DFT results

We ran r²SCAN on cubic PbVO3 (Pm-3m) and found that its mean V spin moment together with the spin it induces in its surroundings is 1 μB.
We ran r²SCAN on Ba4Sn2O (P21/m) (remark: elastically unstable) and found that its stiffness matrix element C44 is 8.1 GPa, its stiffness matrix element C55 is 15.5 GPa, its stiffness matrix element C66 is -1.9 GPa, its stiffness matrix element C15 is -2.4 GPa, its stiffness matrix element C25 is 0.4 GPa and its stiffness matrix element C35 is 1.5 GPa.
We ran r²SCAN on Fe2Co8Rh (C2/m) and found that its iron 3d density of states at the Fermi energy per eV per iron atom is 0.56, its cobalt 3d density of states at the Fermi energy per eV per cobalt atom is 0.64 and its rhodium 4d density of states at the Fermi energy per eV per rhodium atom is 0.62.
When Rb2TeSe4 (C2/m) is calculated with r2SCAN+rVV10, the stiffness matrix element C11 is 35.6 GPa, the stiffness matrix element C12 is 18.5 GPa, the stiffness matrix element C13 is 14.4 GPa, the stiffness matrix element C22 is 36.6 GPa, the stiffness matrix element C23 is 10.9 GPa and the stiffness matrix element C33 is 37.0 GPa.
When ordered Ba0.5Ca0.5Pd2 (F-43m) is calculated with r²SCAN, the free-carrier plasma energy without interband screening is 2.50 eV, the lowest-energy plasmon is 8.37 eV, the solar energy absorption of an opaque layer is 47 %, the visible light transmission (VLT) through a 10 nm film is 24 % and the average interband ε₂ between 800 and 2500 nm is 24.
We ran r2SCAN+rVV10 on BaPbMnS3 (Cmcm) and found that its E_f is -1.36 eV/atom.
We ran r²SCAN on SrPd2InSi (P4/nmm) and found that its volume is 20.6 Å^3/atom.
When fluornatrocoulsellite (Na3CaMg3AlF14) is calculated with r²SCAN, the stiffness matrix element C11 is 140 GPa, the stiffness matrix element C12 is 48.4 GPa, the stiffness matrix element C13 is 44.2 GPa, the stiffness matrix element C33 is 152 GPa, the stiffness matrix element C44 is 46.6 GPa and the stiffness matrix element C14 is 1.3 GPa.